With optB88-vdW on rev-vdW-DF2 geometries, we obtain for an ordered monolayer of the amine C12H27N (R-NH2 → RNH2*, R = dodecyl) on bare WC(0001), ending in W (surface density 5.47 molecules per nm², 2 in each cell) (remark: not checked against measurements; noisy by about 0.05 eV) a WF of the uncoated surface of 5.08 eV.
With r2SCAN, we obtain for Ge-site Ti at a perfect (undissociated) screw dislocation in germanium in Fd-3m, No. 227 (Burgers vector 1/2⟨110⟩, line along ⟨110⟩, core structure: glide set, reconstructed with a double period, one defect per 16.1 Å of line) a Ti nearest-neighbour distance at the dislocation core (q = -1) of 2.49 angstrom, a net atomic charge of Ti at the dislocation core from Löwdin population analysis, charge state -1 of 0.81 e, a m_Hirshfeld(Ti) at the dislocation core, q = -1 of 0.86 μB, a distance from the dislocation core center to the most stable site, q = -1 of 0.7 angstrom and an excess Voronoi volume of its most stable site in the clean dislocation core, for charge state -1 of 5.3 %.
With r2SCAN, we obtain for interstitial H in amorphous In-Si-Zn oxide (In:Si:Zn = 3:1:2) (Fermi level at the conduction band minimum, against ½H2) (remark: a learned potential made the glass; not checked against measurements; some of its traps are shallow in r2SCAN, and may ionise in a larger cell) a standard deviation of the formation energy over sites, charge state -1 of 0.47 eV.
Calculations on gaseous MoI2 (name: molybdenum diiodide) with binary-encounter-Bethe (BEB) theory on G0W0 levels//ωB97X-D3(BJ) (remark: not checked against measurements) yield a σ_ion (total, electron impact, 10 eV) of 0.439 Å², a σ_ion (total, electron impact, 12 eV) of 2.57 Å², a σ_ion (total, electron impact, 15 eV) of 6.09 Å², a σ_ion (total, electron impact, 20 eV) of 10.3 Å², a σ_ion (total, electron impact, 30 eV) of 14.9 Å² and a σ_ion (total, electron impact, 50 eV) of 17.2 Å².
With PBEsol (partly with r2SCAN force constants) + T-matrix and Boltzmann transport, we obtain for a N interstitial defect (N_{i}) in zinc-blende GeSi (ordered approximant, net defect charge +1 e, 1×10²⁶ defects/m³, e-ph scattering omitted) (remark: the same calculation in r2SCAN missed its lab check on dopants that give free carriers; rough, as its electronic state depends on the k-points; the real, disordered material conducts heat much less well; rough, as an atom is too loosely held to be harmonic; the force constants are rough) an average defect scattering rate of 0.5 THz phonons from the force-constant difference alone of 0.11 ns⁻¹, an average defect scattering rate of 1 THz phonons from the force-constant difference alone of 6.7 ns⁻¹, an average defect scattering rate of 1.5 THz phonons from the force-constant difference alone of 50 ns⁻¹, an average defect scattering rate of 2 THz phonons from the force-constant difference alone of 36 ns⁻¹, an average defect scattering rate of 3 THz phonons from the force-constant difference alone of 71 ns⁻¹ and an average defect scattering rate of 4 THz phonons from the force-constant difference alone of 59 ns⁻¹.
With r2SCAN+rVV10, we obtain for polar orthorhombic (Pca21) ZrO2 with Ti on 12.5% of the cation sites (Zr28Ti4O64 SQS (one configuration), (001) film strained biaxially by 0%, collective polarization reversal, o-t-o path) an average anion displacement during polarization switching, measured against the cations of 0.542 angstrom and a path-averaged dynamical charge of the anion of -1.97 e.
Calculations on an O atom (bonded to 2 Si at 1.60 to 1.72 Å with an angle of 138°; 3.4 Å from the defect's centre; 0.1 Å into the amorphous SiO2 from the interface) at interstitial H (charge -1; 2.6 Å into the Si from the interface) in a stack of SiO2/Si(110) interface with r2SCAN ΔSCF on HSE06 geometries (remark: atoms' shifts narrowly missed their lab check; one small model of the interface) yield a ΔBE(O 1s) vs. the interior mean of defect-free amorphous SiO2 of -2.29 eV.
With LAK on r2SCAN geometries, we obtain for a Ga atom (bonded to 4 O; 2.51 Å from the defect) at interstitial H (charge -1; as H on metal; nearest metals Ga at 1.5 Å, Ga at 2.5 Å, Ga at 2.8 Å, Ga at 3.0 Å and Ga at 3.1 Å) in amorphous Ga-Zn oxide (Ga:Zn = 2:1) (remark: such values missed their lab check; a learned potential made the glass; usually not the lowest form at this charge) a ⁷¹Ga C_Q of -7.4 MHz.
Calculations on the band of the Si-O stretch of O bonded to C and Si (mixed with the C-C stretch of CH3 bonded to C; one mode per cell) at the reacting site after the step O-H* + SiMe3(OEt) → O-SiMe2(OEt)* + CH4 on amorphous SiO2 with 4.1 OH/nm² (cell covering 1.5 square nanometres) with PBEsol (remark: such values missed their lab check in r2SCAN+rVV10; one small patch, and a learned potential made the glass; the product may have lower forms) yield a harmonic normal-mode frequency of 919 1/cm.
With r2SCAN+rVV10, we obtain for a Si atom (in Cl4Si2; bonded to 2 Cl and Si, and to O of the surface; one of 2 alike) of reacted Si2Cl6 (split into Cl4Si2 (on La and O) and 2 × Cl (on La)) on pristine hexagonal La2O3(0001) (adsorption density 0.83 nm⁻²) (remark: other products may be lower) a minimum Si–Cl bond length of 2.03 angstrom, a d_max(Si–Cl) of 2.09 angstrom, a d_Si-Si of 2.39 angstrom, a Si–O bond length to the surface of 1.62 angstrom and a vertical offset Δz from the highest non-H atom of the pre-adsorption surface of 2.2 angstrom.
Calculations on Si on C's site near the interface of nitrided SiO2 on the polar faces of 4H-SiC (5.8 Å into the 4H-SiC from interface 2, the C face, (000-1), of 4H-SiC against nitrided SiO2, at a site bonded to 4 Si) with HSE06 (remark: one site in one model; this method missed its lab check) yield a thermodynamic transition level ε(+1/0) relative to the 4H-SiC valence band maximum of 0.33 eV, a (+1/0) level below EC of 4H-SiC of 2.81 eV, a (+1/0) charge transition level above the VBM of amorphous SiO2 of 2.67 eV and a separation between the amorphous SiO2 conduction-band edge and the +1/0 trap level, EC − Et of 4.81 eV.
With r2SCAN on r2SCAN+rVV10 geometries, we obtain for a C atom (bonded to O and Ru, and to Ti of the surface; one of 2 alike) of intact adsorbed RuCpEt(CO)2 on pristine TiN(100) (adsorption density 0.86 nm⁻²) a ground-state q_Bader(C) of 0.52 e, a Bader charge on core-ionised C, counting the hole's positive charge of -0.16 e, a Bader electrons gained by the adsorbate upon core-hole creation (overestimates the charge transfer) of 0.97 and a highest minus lowest initial-state C 1s core-level shift (CLS) among like atoms of 0.10 eV.